| Compound | Space group | Theory | Result |
|---|---|---|---|
| TiSnS3Se | P3m1 | PET-OMat-S+D3(BJ) (machine-learned potential) | Hill-averaged shear modulus GH 19.97 GPa; Hill Young's modulus EH 51.15 GPa; second-order elastic constant C11 122.4 GPa; second-order elastic constant C12 38.31 GPa; second-order elastic constant C13 13.87 GPa; second-order elastic constant C33 38.03 GPa |
| Ti4NbN5 | I4/m | PET-OMat-S (machine-learned potential) | Hill-averaged shear modulus GH 151.1 GPa; Hill Young's modulus EH 383.5 GPa; second-order elastic constant C11 508.3 GPa; second-order elastic constant C12 171.3 GPa; second-order elastic constant C13 145.1 GPa; second-order elastic constant C33 549.3 GPa |
| HfMoN2 | Pmm2 | SevenNet-0 (machine-learned potential) | Hill-averaged shear modulus GH 112.0 GPa; Hill Young's modulus EH 302.7 GPa; Hill-averaged Poisson ratio 0.351; speed of sound (longitudinal, polycrystalline) 6.495 km s⁻¹; transverse acoustic velocity vT in polycrystalline form 3.115 km s⁻¹; Debye temperature (elastic) 470.7 K |
| ZrCoP | P-62m | SevenNet-l3i5 (machine-learned potential) | Hill-averaged shear modulus GH 40.08 GPa; Hill Young's modulus EH 111.8 GPa; second-order elastic constant C11 207.0 GPa; second-order elastic constant C12 158.6 GPa; second-order elastic constant C13 146.4 GPa; second-order elastic constant C33 287.0 GPa |